Computed values

amorphous InGaZnO₄ with a low mass density of 5.24 g cm⁻³, Zn atom (bonded to 4 O; 3.20 Å from the defect) at interstitial H (charge +1; as a hydroxyl; nearest metals Ga at 2.4 Å, In at 2.6 Å, Zn at 3.2 Å, Zn at 3.4 Å and Ga at 3.8 Å); HSE06 on r2SCAN geometries (remark: such values missed their lab check; a learned potential made the glass; the structure isn't a minimum in HSE06); ⁶⁷Zn quadrupole coupling constant (C_Q) 32.6 MHz